First-principles data

With r²SCAN+rVV10, we obtain for the reaction GaCl3(g) + NH2* → NH(GaCl2)* + HCl(g) (exchange with a surface group; the two bonds swap partners) at a surface Al atom on otherwise clean AlN(10-10) surface (a neighbouring N bears H, 1.23 nm² cell) (remark: the reference surface relaxed to a lower form; the surface rearranged as it relaxed) a bond distance of the new Ga-N bond in the product state of 1.96 Å.
Calculations on one Kr atom in a-GeSe2 (at one cell's bottleneck, centred 2 Å from the nearest atom of the undisturbed glass, closest contact Kr to Se 3.25 Å) with transition-state theory on r²SCAN+rVV10 (remark: not checked against measurements; a learned potential made the glass; one of the path's saddles is unconfirmed, so the barrier may be too low; uncertain by an order of magnitude or more; a real film may be far more permeable) yield a log₁₀[P/(mol m⁻¹ s⁻¹ Pa⁻¹)] (that cell, dilute gas, 25 °C) of -29.9, a log₁₀[P/(mol m⁻¹ s⁻¹ Pa⁻¹)] (that cell, dilute gas, 200 °C) of -24.0 and a log₁₀[P/(mol m⁻¹ s⁻¹ Pa⁻¹)] (that cell, dilute gas, 400 °C) of -21.0.
Calculations on the reactant complex of the gas-phase abstraction ScCp2Cl + H → ScCp2 + HCl (doublet) with ωB97M-V//ωB97X-D3(BJ) (remark: not checked against measurements) yield a H − H(separated reactants) at 298 K of -12.2 kJ mol⁻¹.
With binary-encounter-Bethe (BEB) theory on Hartree-Fock orbitals with an ωB97M-V threshold, we obtain for gaseous GaMe3(thf) (name: trimethyl(tetrahydrofuran)gallium) (remark: not checked against measurements) a σ_ion (total, electron impact, 10 eV) of 0.430 Å², a σ_ion (total, electron impact, 12 eV) of 1.12 Å², a σ_ion (total, electron impact, 15 eV) of 2.93 Å², a σ_ion (total, electron impact, 20 eV) of 7.90 Å², a σ_ion (total, electron impact, 30 eV) of 15.4 Å² and a σ_ion (total, electron impact, 50 eV) of 21.9 Å².